Pa3Sb4 in I-43d / the free ion's multiplets / free f ion's effective moment at 300 K 2.5 μB
MgZr in P4/mmm / r2SCAN / bulk modulus 66 GPa
IrSbSe4 in C2/m / r2SCAN+rVV10 / shear modulus 26 GPa / Young's modulus 65 GPa
NbBO4 in I4_1/amd / r2SCAN / elongation of the equilibrium shape 1 / flatness of the equilibrium shape 1.56 / mean surface energy of the equilibrium shape 0.959 J/m² / formation energy of a 5 nm particle -2.724 eV per atom / sphericity of the equilibrium shape 0.86
HfVIr in Cmcm / r2SCAN / formation energy -0.79 eV per atom
rock-salt tin telluride / HSE06 / calculated least direct gap 0.24 eV / calculated band gap with spin-orbit coupling 0.00 eV [observed: band gap 0.3 eV (rock-salt, 0 K, direct), band gap 0.18 eV]
BaAg2SnS4 in I222 / an optimally tuned hybrid (PBE-based, with a spin-orbit correction) / calculated excess of the least direct gap over the band gap, by the optimally tuned hybrid 0.56 eV
TmOs2Si2 in I4/mmm / r2SCAN / density 12.28 g/cm³ / energy above competing phases -104 meV/atom / states at Fermi level 0.53 per eV per atom
ikunolite (Bi4S3) / optB86b-vdW / density 7.83 g/cm³ / energy above competing phases 31 meV/atom / states at Fermi level 0.16 per eV per atom [observed: density 7.97 g/cm³ (ikunolite)]
Nb7Ga24Pb in P4/mmm / r2SCAN / net magnetic moment 0.00 μB per atom
GdPdZn in P-62m / r2SCAN+rVV10 (remark: the magnetic order is undecided) / largest atomic moment 7.11 μB / magnetisation 0.00 T / size of the spin polarisation at Fermi level 0.00 % / lead of parallel spins over the best other order -2 meV per magnetic atom
ZrCuSiAs-type LaZnAsO, gap: HSE06, wavelength: 589, thickness: 500 / r2SCAN with independent particles and HSE06's gap, where absorption reaches 1 per μm (remark: 1.21 eV above the gap) / photon energy at which absorption reaches 1 per μm 2.53 eV
AgMg2GaS4 in I-42m / HSE06 / calculated least direct gap 3.33 eV / calculated band gap with spin-orbit coupling 3.25 eV
aluminum tantalate (AlTaO4) in C2/m / r2SCAN / net magnetic moment 0.00 μB per atom
Mg8Cd15BeSe16S8 in P1 / HSEsol / net magnetic moment 0.00 μB per atom
HoMnO4 in I41/amd / r2SCAN+rVV10, without spin-orbit coupling, averaged at 300 K, over all directions / mean hole mass 4.41 mₑ